Calculations on TiNiGa (P-6m2) with r2SCAN yield an electric field gradient Vzz at Ti of -4.68 ×10²¹ V/m², a Ti-site field-gradient asymmetry parameter of 0.00, an absolute value of the nuclear quadrupole coupling constant of titanium of 27.9 MHz, a highest Ti NQR frequency of 5.99 MHz, an electric field gradient Vzz at Ni of 5.34 ×10²¹ V/m² and a Ni-site field-gradient asymmetry parameter of 0.00. With r2SCAN, we obtain for Sr5NbN4F2 (Amm2) an electric field gradient Vzz at Nb of 0.40 ×10²¹ V/m², a Nb-site field-gradient asymmetry parameter of 0.06, an absolute value of the nuclear quadrupole coupling constant of niobium of 3.11 MHz, a highest Nb NQR frequency of 0.519 MHz, an electric field gradient Vzz at F of -1.63 ×10²¹ V/m² and a F-site field-gradient asymmetry parameter of 0.38.